Simulation summary

Ni12Al11Si (space group P4/mmm)
functional: r²SCAN
formation energy from the elements: -0.66 eV/atom

Fe<sub>2</sub>NiF<sub>8</sub> (space group C2, no. 5)
functional: r2SCAN+U
formation energy from the elements: -2.50 eV/atom

Ni<sub>3</sub>SiO<sub>5</sub> (space group Pnma, no. 62)
functional: r2SCAN+U
formation energy from the elements: -1.81 eV/atom

MoVC (space group Pmn2<sub>1</sub>, no. 31)
functional: r²SCAN
formation energy from the elements: -0.39 eV/atom